Simulation summary

When t-phase ZrO2 (space group P42/nmc) with 6.25 cation% Al and 6.25 cation% Ta (in-plane cell vectors of the polar phase's (001) plane scaled by 0% biaxial strain, own orientation of lowest energy, one special quasi-random Zr28Al2Ta2O64 cell) is calculated with DFT (LDA) (remark: not checked against measurements; the tetragonal cell is distorted, and is tetragonal only on average), the ε_∞ (mean) is 5.43.